Computed values

Crystal & System & Method & Remark & Result \\
\hline
rupture of the Si–N linkage upon HF$_2$⁻ attack on SiF$_3$–N(SiH$_3$)$_2$ (a molecular model of silicon nitride) in aqueous media & with 4 extra explicit water molecules and 1 M etchant, via an associative route & LC-ωPBE-D3(BJ)/SMD//B3LYP-D4 & this method missed its lab check & G(INT3, adduct) − G(separated reactants) at 25 °C -57.9 kJ mol⁻¹; G$_{rel}$ of the 4th TS (Si–N bond-breaking step, 25 °C, separated reactants as reference) -50.9 kJ mol⁻¹; product-complex free energy at 25 °C, referenced to the free reactants -69.8 kJ mol⁻¹ \\
cleavage of SiH$_2$(NH$_2$)-H at its Si-H bond by the HF$_2$⁻ anion in water, a cluster model of hydrogen-rich nitride or polysilazane & with 3 extra explicit water molecules and 1 M etchant, via an associative route & DLPNO-CCSD(T)/CBS//B3LYP-D4 plus ωB97M-V/SMD solvation & this method missed its lab check & Gibbs free energy change ΔG from the free reactants to the 3rd intermediate (bond broken, central atom bearing a new group) at 25 °C 24.7 kJ mol⁻¹; Gibbs free energy of the fourth transition state (H transfer) relative to the separated reactants at 25 °C 40.9 kJ mol⁻¹; product-complex free energy at 25 °C, referenced to the free reactants -85.5 kJ mol⁻¹ \\
Ge(OH)$_3$-GeH$_3$ as a germanium cluster model, Ge-Ge bond oxidized by CH3CO3H(aq) with HF(aq) & stepwise oxidation mechanism, with 3 additional explicit waters, etchant as a preformed complex at 1 M & PBE0-D3(BJ)/SMD//B3LYP-D4 & this method missed its lab check & G(INT3, adduct) − G(separated reactants) at 25 °C 54.5 kJ mol⁻¹; Gibbs energy of the fourth transition state relative to the separated reactants (Ge-O forms, Ge-Ge breaks, O-O breaks and H transfer, 25 °C) 86.8 kJ/mol; product-complex free energy at 25 °C, referenced to the free reactants -345.0 kJ mol⁻¹ \\
the aqueous cleavage of the Si-N bond of Si(CH3)(NH2)2-NHSiH3 (a cluster model of SiCN) by HF2⁻ with NH4⁺ & 3 further explicit waters, etchant at 1 mol/L, its parts already together, associative path & ωB97M-V/SMD//B3LYP-D4 & this method missed its lab check & G(INT3, adduct) − G(separated reactants) at 25 °C -37.1 kJ mol⁻¹; Gibbs free energy of the fourth transition state (H transfer) relative to the separated reactants at 25 °C -12.9 kJ mol⁻¹; G$_{rel}$ of the 4th intermediate (adduct, 25 °C, separated reactants as reference) -13.0 kJ mol⁻¹; Gibbs energy change from the isolated reactants to the fifth transition state (H transfer) at 25 °C 2.1 kJ mol⁻¹; relative Gibbs energy of intermediate 5 (adduct, 25 °C, separated reactants = 0) -5.4 kJ mol⁻¹; relative free energy of TS6 (Si-N scission, 25 °C, isolated reactants = 0) -3.8 kJ mol⁻¹ \\
aqueous cleavage of the Ge-O bond of Ge(OH)3-OSiH3 (a cluster model of SiGe's oxide) by oxalic acid & with 3 extra explicit water molecules and 1 M etchant, via an associative route & ωB97M-V/C-PCM//B3LYP-D4 & this method missed its lab check & G(INT3, adduct) − G(separated reactants) at 25 °C -0.7 kJ mol⁻¹; G$_{rel}$ of the 4th intermediate (adduct, 25 °C, separated reactants as reference) 7.1 kJ mol⁻¹; Gibbs energy change from the isolated reactants to the fifth transition state (H transfer) at 25 °C 34.2 kJ mol⁻¹; relative Gibbs energy of intermediate 5 (adduct, 25 °C, separated reactants = 0) 26.9 kJ mol⁻¹; free energy of the sixth intermediate, an adduct, with respect to the isolated reactants at 25 °C 42.9 kJ mol⁻¹; ΔG$_{rel}$(TS7) vs. separated reactants, Ge-O dissociation, 25 °C 41.5 kJ mol⁻¹ \\
wet-etch step in which aqueous HF$_2$⁻ breaks the Ti-O bond of the TiO$_2$ cluster model Ti(OH)F$_2$-OTi(OH)$_3$ & 3 additional explicit waters, etchant concentration 1 mol/L, via initial coordination of the entering group to the metal & LC-ωPBE-D3(BJ)/SMD//B3LYP-D4 & this method missed its lab check; includes the metal's uptake of water; the metal may hold too few waters; forms with a further bridge, which can be much lower, were left out & G$_{rel}$ of intermediate 3 (bond intact, new non-H2O ligand on metal, zero at separated reactants, 25 °C) -53.7 kJ mol⁻¹; G$_{rel}$ of the 4th TS (Ti–O bond-breaking step, 25 °C, separated reactants as reference) -14.6 kJ mol⁻¹; product-complex free energy at 25 °C, referenced to the free reactants -41.7 kJ mol⁻¹ \\
wet-etch step in which aqueous HF$_2$⁻ breaks the Mo-O bond of the MoO$_3$ cluster model MoO$_2$(OH)-OMoO$_2$OH & 4 additional explicit waters, etchant concentration 1 mol/L, via initial coordination of the entering group to the metal & LC-ωPBE-D3(BJ)/SMD//B3LYP-D4 & this method missed its lab check; includes the metal's uptake of water; the metal may hold too few waters; forms with a further bridge, which can be much lower, were left out & G$_{rel}$ of intermediate 3 (bond intact, new non-H2O ligand on metal, zero at separated reactants, 25 °C) -32.9 kJ mol⁻¹; G$_{rel}$ of the 4th TS (Mo–O bond-breaking step, 25 °C, separated reactants as reference) -14.3 kJ mol⁻¹; product-complex free energy at 25 °C, referenced to the free reactants -40.5 kJ mol⁻¹ \\
rupture of the Si-N bond between Si(NH$_2$)$_2$ and NH in ring Si(NH$_2$)$_2$NH(SiH$_2$NH)$_3$ (cluster model of silicon nitride) by HF with H$_3$O⁺ in water & 3 additional explicit water molecules, 1 M preassociated etchant, associative pathway & r²SCAN-D4/SMD//B3LYP-D4 & this method missed its lab check & G(INT3, adduct) − G(separated reactants) at 25 °C -76.6 kJ mol⁻¹; free energy ΔG at 25 °C of transition state 4 (formation of the Si-F bond) relative to the free reactants -40.3 kJ mol⁻¹; G$_{rel}$ of the 4th intermediate (adduct, 25 °C, separated reactants as reference) -122.8 kJ mol⁻¹; ΔG(TS5, Si-N breaking) at 25 °C relative to separated reactants -81.9 kJ mol⁻¹; product-complex free energy at 25 °C, referenced to the free reactants -139.7 kJ mol⁻¹ \\
aqueous-phase reaction of HF$_2$⁻/NH$_4$⁺ with the low-k OSG model cluster Si(CH$_3$)(OH)$_2$–OSi(OH)$_3$ that breaks the Si–O bond & 3 additional explicit water molecules, 1 M preassociated etchant, associative pathway & LC-ωPBE-D3(BJ)/SMD//B3LYP-D4 & this method missed its lab check & G(INT3, adduct) − G(separated reactants) at 25 °C 53.5 kJ mol⁻¹; product-complex free energy at 25 °C, referenced to the free reactants 14.5 kJ mol⁻¹ \\
the aqueous cleavage of the Zr-O bond of Zr(OH)3-OZr(OH)3 (a cluster model of ZrO2) by H3PO4 & 2 further explicit waters, etchant at 1 mol/L, a path on which the metal first binds the new group & PBE0-D3(BJ)/SMD//B3LYP-D4 & this method missed its lab check; includes the metal's uptake of water; the metal may hold too few waters; forms with a further bridge, which can be much lower, were left out & G$_{rel}$ of intermediate 3 (bond intact, new non-H2O ligand on metal, zero at separated reactants, 25 °C) -116.2 kJ mol⁻¹; G$_{rel}$ of the 4th TS (Zr–O bond-breaking step, 25 °C, separated reactants as reference) -73.8 kJ mol⁻¹; product-complex free energy at 25 °C, referenced to the free reactants -78.7 kJ mol⁻¹ \\
the aqueous cleavage of the Si-O bond of Si(NH2)2(OH)-OSiH3 (a cluster model of silicon oxynitride) by water (helped by NH3) & 3 further explicit waters, etchant at 1 mol/L, associative path & ωB97M-V/SMD//B3LYP-D4 & this method missed its lab check & G(INT3, adduct) − G(separated reactants) at 25 °C -6.3 kJ mol⁻¹; Gibbs free energy of the fourth transition state (2 H transfers) relative to the separated reactants at 25 °C 31.6 kJ mol⁻¹; G$_{rel}$ of the 4th intermediate (adduct, 25 °C, separated reactants as reference) 17.5 kJ mol⁻¹; Gibbs energy of the fifth transition state relative to the separated reactants (Si-O forms, 25 °C) 60.8 kJ/mol; relative Gibbs energy of intermediate 5 (adduct, 25 °C, separated reactants = 0) -15.2 kJ mol⁻¹; relative free energy of TS6 (Si-O scission, 25 °C, isolated reactants = 0) 52.3 kJ mol⁻¹ \\
aluminum silicate model compound SiF$_3$-OAl(OH)$_2$(H$_2$O) undergoing Si–O cleavage by HF combined with H$_3$O⁺ in aqueous medium & 3 additional explicit water molecules, 1 M preassociated etchant, associative pathway & ωB97M-V/C-PCM//B3LYP-D4 & this method missed its lab check; includes the metal's uptake of water; the metal may hold too few waters; forms with a further bridge, which can be much lower, were left out & G(INT3, adduct) − G(separated reactants) at 25 °C -73.6 kJ mol⁻¹; Gibbs free energy of the fourth transition state (2 H transfers) relative to the separated reactants at 25 °C -65.8 kJ mol⁻¹; G$_{rel}$ of the 4th intermediate (adduct, 25 °C, separated reactants as reference) -78.6 kJ mol⁻¹; ΔG(TS5, Si-O breaking) at 25 °C relative to separated reactants -36.3 kJ mol⁻¹; product-complex free energy at 25 °C, referenced to the free reactants -51.3 kJ mol⁻¹ \\